DFT results

With DD-PBE0 on HSE06 geometries, we obtain for an Ir interstitial in 4H-CSi (4H polytype, charge 0, spin 1/2, about C1 symmetry, nucleus: Si with 3 C at 1.81 to 2.03 Å and 1 Ir at 2.14 Å, 2.87 Å from the atom with the most spin) (remark: the isotropic part lacks core polarization) a ²⁹Si isotropic hyperfine coupling constant of -70.2 MHz and an A_dip(²⁹Si) (A∥ = A_iso + 2A_dip) of -4.01 MHz.
Calculations on a pair made of Au on a lattice site and Se on a lattice site in Si (charge +2, spin 1/2, about Cs symmetry, nucleus: Si with 3 Si at 2.32 to 2.35 Å and 1 Au at 2.41 Å, with the most spin) with r2SCAN on HSE06 geometries (remark: the isotropic part lacks core polarization) yield a ²⁹Si isotropic hyperfine coupling constant of -72.0 MHz and an A_dip(²⁹Si) (A∥ = A_iso + 2A_dip) of -27.9 MHz.